| formula | theory | remark | reaction threshold energy from thermochemistry at 0 K [eV] |
|---|---|---|---|
| gas-phase dissociative electron attachment e⁻ + Mg(OH)(OMe) → Mg(OMe)⁻ + OH | PBE0-D3(BJ)//ωB97X-D3(BJ) | not checked against measurements | 3.21 |
| gas-phase dissociative electron attachment e⁻ + SnCl(NMe2) → Sn(NMe2) + Cl⁻ | CCSD(T)//ωB97X-D3(BJ) | not checked against measurements | 0.58 |
| gas-phase ion-pair formation e⁻ + InMeBr → InBr⁺ + CH3⁻ + e⁻ | B2GP-PLYP-D3(BJ)//ωB97X-D3(BJ) | not checked against measurements | 9.79 |
| appearance of F⁺ from gaseous WF5 under electron impact (co-products: WF4 + 2 e⁻) | B2GP-PLYP-D3(BJ)//ωB97X-D3(BJ) | not checked against measurements | 22.01 |
| the gas-phase ion-pair formation e⁻ + ClF3 → ClF2⁺ + F⁻ + e⁻ | B2GP-PLYP-D3(BJ)//ωB97X-D3(BJ) | not checked against measurements | 9.36 |
| the gas-phase dissociative ionization e⁻ + HfF4(OH2) → HfF4⁺ + H2O + 2 e⁻ | r2SCAN-D4//ωB97X-D3(BJ) | not checked against measurements | 14.46 |
| gas-phase ion-pair dissociation e⁻ + RuBr(CO)2 → Ru(CO)2⁺ + Br⁻ + e⁻ | r2SCAN-D4//ωB97X-D3(BJ) | not checked against measurements | 7.87 |
| the gas-phase ion-pair formation e⁻ + ZnMe(CH2Ph) → Zn(CH2Ph)⁺ + CH3⁻ + e⁻ | PBE0-D3(BJ)//ωB97X-D3(BJ) | not checked against measurements | 9.70 |
| gas-phase ion-pair dissociation e⁻ + SnCl2(C2H4) → SnCl(C2H4)⁺ + Cl⁻ + e⁻ | PBE0-D3(BJ)//ωB97X-D3(BJ) | not checked against measurements | 6.97 |
| gas-phase reaction e + FeCl(CO)2 → CO⁺ + FeCl(CO) + 2e | B2GP-PLYP-D3(BJ)//ωB97X-D3(BJ) | not checked against measurements; a ground state's spin is unsure; spin-contaminated | 14.98 |
| fragmentation of a free Ru(CO) molecule into CO⁺ + Ru⁻ by inelastic electron scattering | B2GP-PLYP-D3(BJ)//ωB97X-D3(BJ) | not checked against measurements; an atom's spin-orbit lowering may be too small | 15.34 |
| appearance of H⁺ from gaseous GeH(NH2)2 under electron impact (co-products: Ge(NH2)2 + 2 e⁻) | ωB97M-V//ωB97X-D3(BJ) | not checked against measurements | 14.56 |
| gas-phase dissociative ionization e⁻ + Mo(iPrCp)H → Mo(iPrCp) + H⁺ + 2 e⁻ | B2GP-PLYP-D3(BJ)//ωB97X-D3(BJ) | not checked against measurements; a ground state's spin is unsure | 16.83 |
| gas-phase ion-pair formation e⁻ + ZrCl(OMe) → ZrCl⁺ + OCH3⁻ + e⁻ | ωB97M-V//ωB97X-D3(BJ) | not checked against measurements; a ground state's spin is unsure | 10.23 |
| gas-phase dissociative electron attachment e⁻ + SiEt(NMe2) → Si(NMe2) + C2H5⁻ | PBE0-D3(BJ)//ωB97X-D3(BJ) | not checked against measurements | 3.14 |
| the gas-phase dissociative ionization e⁻ + Mo(CO)3(PF3) → Mo(CO)3⁺ + PF3 + 2 e⁻ | PBE0-D3(BJ)//ωB97X-D3(BJ) | not checked against measurements | 9.57 |